Simulation summary

A (100) slab of ordered CdSe0.5Te0.5 (space group Pmn2_1, No. 31) (8.9 Å thick film) was studied in BLYP, where its ionization energy equals 5.23 eV. A (010) film of La3Bi7 (about 13 Å thick) was studied in GGA-PBEsol, where its density of states within about 0.2 eV of the Fermi level equals 0.527 states/eV per atom.